DFT results

- the gas-phase reaction RuCl4 → RuCl3 + Cl: a collision-limit estimate on ωB97M-V//PBE0-D3(BJ) (remark: not checked against measurements; a ground state's spin is unsure) log10 k∞ (s⁻¹), upper bound, 200 °C -7.6, log10 k∞ (s⁻¹), upper bound, 300 °C -3.2, log10 k∞ (s⁻¹), upper bound, 400 °C 0.0